Calculated properties

## clean Ru(0001) surface, reaction [C5H9O2]* + Hf(NMe2)4 → NMe2* + [C5H9O2]Hf(NMe2)3* (Hf(NMe2)4 = tetrakis(dimethylamido)hafnium) at a full inhibitor layer of pivalic acid (bound by tBuCOOH → C5H9O2* + ½ H2; 3.8 per nm²), 1.57 nm² cell
r2SCAN+rVV10 results
partial charge of the reacting Ru atom at the transition state from Bader analysis: 0.07 e
partial charge of the reacting O atom at the transition state from Bader analysis: -1.31 e
partial charge of the reacting Hf atom at the transition state from Bader analysis: 2.51 e
partial charge of the reacting N atom at the transition state from Bader analysis: -1.12 e